DFT results

amorphous In-Ga-Zn oxide (In:Ga:Zn = 1:3:6), Zn atom (bonded to 6 O at 2.00 to 2.48 Å), defect-free, quenched sample 4 by DFT-r2SCAN (remark: such values missed their lab check; a learned potential made the glass) => quadrupole coupling C_Q of ⁶⁷Zn -16.9 MHz, field-gradient asymmetry η 0.57
amorphous indium zinc oxide with an atomic In:Zn ratio of 1:5, Zn atom (bonded to 4 O; 2.57 Å from the defect) at interstitial H (charge +1; as a hydroxyl; nearest metals Zn at 2.4 Å, Zn at 2.4 Å, Zn at 2.6 Å, Zn at 2.7 Å and Zn at 2.7 Å) by DFT-r2SCAN (remark: such values missed their lab check; a learned potential made the glass) => quadrupole coupling C_Q of ⁶⁷Zn -15.8 MHz, field-gradient asymmetry η 0.29
amorphous indium zinc oxide with an atomic In:Zn ratio of 1:1, Zn atom (bonded to 4 O at 1.94 to 2.00 Å), defect-free, quenched sample 2 by HSE06 on r2SCAN geometries (remark: such values missed their lab check; a learned potential made the glass; the sign means little, as η is near 1) => quadrupole coupling C_Q of ⁶⁷Zn -16.7 MHz
amorphous InGaZnO4 cooled from the melt at 270 K/ps, Zn atom (bonded to 5 O; to 4 O without the defect; 2.56 Å from the defect) at interstitial H (charge +1; as a hydroxyl; nearest metals Zn at 2.2 Å, Ga at 2.4 Å, Zn at 2.6 Å, Zn at 2.7 Å and In at 2.7 Å) by HSE06 on r2SCAN geometries (remark: such values missed their lab check; a learned potential made the glass) => quadrupole coupling C_Q of ⁶⁷Zn 12.3 MHz
amorphous In-Ga-Zn oxide (In:Ga:Zn = 2:1:2), Zn atom (bonded to 5 O; 3.92 Å from the defect) at an O vacancy holding two H (charge +2; as one H on metal and a hydroxyl; the missing O was bonded to 2 In and 2 Zn; nearest metals In at 2.2 Å, In at 2.6 Å, Zn at 2.7 Å, Zn at 3.0 Å and In at 3.8 Å) by HSE06 on r2SCAN geometries (remark: such values missed their lab check; a learned potential made the glass; the structure isn't a minimum in HSE06) => quadrupole coupling C_Q of ⁶⁷Zn 25.0 MHz
amorphous 3:1:2 indium-gallium-zinc oxide, Zn atom (bonded to 4 O; 3.41 Å from the defect) at an O vacancy holding two H (charge +2; as one H on metal and a hydroxyl; the missing O was bonded to 2 In and 1 Ga; nearest metals In at 2.1 Å, In at 2.4 Å, Ga at 2.4 Å, Ga at 3.2 Å and Zn at 3.5 Å) by HSE06 on r2SCAN geometries (remark: such values missed their lab check; a learned potential made the glass) => quadrupole coupling C_Q of ⁶⁷Zn 27.7 MHz
amorphous In-Ga-Zn oxide (In:Ga:Zn = 1:1:4), Zn atom (bonded to 4 O; 3.62 Å from the defect) at interstitial H (charge +1; as a hydroxyl; nearest metals Zn at 2.5 Å, In at 2.6 Å, Ga at 2.7 Å, In at 2.8 Å and Zn at 2.9 Å) by LAK on r2SCAN geometries (remark: such values missed their lab check; a learned potential made the glass) => quadrupole coupling C_Q of ⁶⁷Zn 25.8 MHz
amorphous 5:1:6 indium-gallium-zinc oxide, Zn atom (bonded to 5 O; 3.86 Å from the defect) at an O vacancy (charge +2; the missing O was bonded to 2 In and 2 Zn; nearest metals In at 2.2 Å, Zn at 2.2 Å, Zn at 2.2 Å, In at 2.3 Å and Zn at 3.6 Å) by DFT-r2SCAN (remark: such values missed their lab check; a learned potential made the glass; includes a lasting rearrangement of the glass) => quadrupole coupling C_Q of ⁶⁷Zn -21.0 MHz, field-gradient asymmetry η 0.71
amorphous Ga-Zn oxide (Ga:Zn = 1:5), Zn atom (bonded to 4 O; 3.24 Å from the defect) at interstitial H (charge -1; as H on metal; nearest metals Zn at 1.6 Å, Zn at 1.7 Å, Zn at 3.2 Å, Zn at 3.2 Å and Zn at 3.2 Å) by DFT-r2SCAN (remark: such values missed their lab check; a learned potential made the glass; usually not the lowest form at this charge) => quadrupole coupling C_Q of ⁶⁷Zn -24.5 MHz, field-gradient asymmetry η 0.56
amorphous Ga-Zn oxide (Ga:Zn = 1:2), Zn atom (bonded to 4 O at 1.89 to 2.08 Å), defect-free, quenched sample 1 by HSE06 on r2SCAN geometries (remark: such values missed their lab check; a learned potential made the glass) => quadrupole coupling C_Q of ⁶⁷Zn 18.0 MHz
amorphous gallium zinc oxide with an atomic Ga:Zn ratio of 1:1, Zn atom (bonded to 4 O; 3.09 Å from the defect) at an O vacancy holding two H (charge 0; as two H on metals; the missing O was bonded to 2 Ga and 2 Zn; nearest metals Ga at 1.9 Å, Zn at 2.3 Å, Zn at 2.7 Å, Zn at 3.0 Å and Ga at 3.0 Å) by LAK on r2SCAN geometries (remark: such values missed their lab check; a learned potential made the glass) => quadrupole coupling C_Q of ⁶⁷Zn 15.7 MHz
amorphous 1:3:2 indium-gallium-zinc oxide, Zn atom (bonded to 5 O at 2.02 to 2.43 Å), defect-free, quenched sample 7 by r2SCAN with semicore states (remark: such values missed their lab check; a learned potential made the glass) => quadrupole coupling C_Q of ⁶⁷Zn -16.3 MHz